Task: estimate the r²SCAN+rVV10 result for one Ca atom on a freestanding ML h-BN membrane with a double-vacancy (DV) defect (as adsorbed).
Answer: Ca Bader charge 1.48 e, Ca magnetic moment (Hirshfeld) 0.00 μB, total magnetic moment 0 μB, shortest Ca–N interatomic distance 2.13 angstrom and shortest Ca–B interatomic distance 2.79 angstrom

Task: estimate the DFT-r2SCAN result for an interstitial Ca atom in amorphous hydrogenated silicon nitride, a-SiN:H, containing 20 at.% H (charge state 0, averaged over the lowest-energy site in each cell) (remark: the glass is a bond-switching model; the guest binds to a flaw of the glass in some cells).
Answer: Ca Bader charge 1.58 e and total magnetic moment 0 μB